Simulation summary

ordered W$_{0.5}$Mo$_{0.5}$O$_3$ (No. 25), (010) in-plane biaxial strain of +1% by PET-OMat-S (machine-learned potential) → E$_{strain}$ 3.201 meV atom⁻¹, half-trace of the in-plane stress tensor (compression negative) 3.529 GPa
CuZr (No. 221), (111) in-plane biaxial strain of -1% by PET-OMat-S (machine-learned potential) → E$_{strain}$ 1.997 meV atom⁻¹, half-trace of the in-plane stress tensor (compression negative) -1.811 GPa